Simulation summary

crystal, symmetry, functional, remark, ΔH_mix relative to CdIn2O4 (Fd-3m) and CdAl2O4 (Fd-3m) [meV atom⁻¹]
Cd2AlIn3O8, "R-3m, No. 166", revTPSS, doubtful: it includes the strain energy of another functional's geometry, 28.25